compound; symmetry; case; functional; remark; adsorption energy of atomic hydrogen at the GGA-RPBE level [eV]; ΔE_CO* (RPBE) [eV]; DFT-RPBE adsorption energy of atomic hydrogen minus that of CO [eV]
tetragonal Zn8Ni4Sr; I4/mmm; (100) surface plane; RPBE; relaxed again to a volume 8% larger than its try's; -0.31; -1.201; 0.90